DFT results

With ωB97M-V/SMD//B3LYP-D4, we obtain for the cleavage of the Ge–H bond in the Ge(SiH3)2(OH)–H cluster model of SiGe by OH⁻ in aqueous solution (3 additional explicit H₂O, etchant at 1 mol L⁻¹, associative reaction path) (remark: this method missed its lab check) a ΔEel(separated reactants → reactant complex) of -49.1 kJ mol⁻¹, an electronic energy of the first transition structure (Ge–O formation accompanied by H transfer) measured from the reactants at infinite separation of -23.7 kJ mol⁻¹, an electronic energy change from the separated reactants to the first intermediate (adduct) of -40.7 kJ mol⁻¹, an Eel(INT2, bond cleaved, new group on the center) − Eel(separated reactants) of 28.8 kJ mol⁻¹, an electronic energy of the third saddle point (H transfer) relative to the separated-reactant limit of 36.9 kJ mol⁻¹ and an Eel(product complex) − Eel(separated reactants) of -37.5 kJ mol⁻¹. Calculations on the aqueous cleavage of the Si-O bond of Si(OSiH3)2F-OSiH3 (a cluster model of SiO2) by HF with H3PO4 (3 further explicit waters, etchant at 1 mol/L, its parts already together, associative path) with ωB97M-V/SMD//B3LYP-D4 (remark: this method missed its lab check) yield a ΔEel(separated reactants → reactant complex) of -36.8 kJ mol⁻¹, an electronic energy of the first transition structure (Si–F formation accompanied by H transfer) measured from the reactants at infinite separation of -16.6 kJ mol⁻¹, an electronic energy change from the separated reactants to the first intermediate (adduct) of -36.2 kJ mol⁻¹, a ΔE_elec of the H-transfer transition state TS2 vs. separated reactants of -23.4 kJ mol⁻¹, an electronic energy of the second intermediate (adduct) relative to the isolated reactants of -26.0 kJ mol⁻¹ and an electronic energy of TS3 (Si-O bond cleavage) relative to the separated reactants of -19.7 kJ mol⁻¹. Calculations on the aqueous oxidation of the Si-Si bond of Si(SiH3)(OH)2-SiH3 (a cluster model of silicon) by peracetic acid with HF (stepwise oxidation by 1 molar preassociated etchant with 3 added explicit waters) with ωB97M-V/SMD//B3LYP-D4 (remark: this method missed its lab check) yield a ΔEel(separated reactants → reactant complex) of -46.4 kJ mol⁻¹, an electronic energy of the first transition structure (Si–O formation accompanied by H transfer) measured from the reactants at infinite separation of 2.0 kJ mol⁻¹, an Eel(adduct intermediate) − Eel(separated reactants) of -6.0 kJ mol⁻¹, an electronic energy of the second transition state relative to the separated reactants (Si-O forms, Si-Si breaks, O-O breaks and 3 H transfers) of 14.6 kJ/mol and an Eel(product complex) − Eel(separated reactants) of -601.7 kJ mol⁻¹. With ωB97M-V/SMD//B3LYP-D4, we obtain for Si-N bond breaking by HF + H3O⁺ (aqueous, SiO_xN_y cluster model Si(NHSiH3)(OSiH3)(OH)-NHSiH3) (reactants plus 3 explicit H2O, preformed etchant complex conc. 1 M, associative mechanism) (remark: this method missed its lab check) a ΔEel(separated reactants → reactant complex) of -54.8 kJ mol⁻¹, an electronic energy of the first transition structure (Si–F formation accompanied by H transfer) measured from the reactants at infinite separation of -46.7 kJ mol⁻¹, an electronic energy change from the separated reactants to the first intermediate (adduct) of -99.0 kJ mol⁻¹, an electronic energy of the second intermediate (adduct) relative to the isolated reactants of -97.1 kJ mol⁻¹, a ΔE_elec of the H-transfer transition state TS2 vs. separated reactants of -85.3 kJ mol⁻¹ and an electronic energy change from the isolated reactants to intermediate 3 (adduct) of -119.1 kJ mol⁻¹.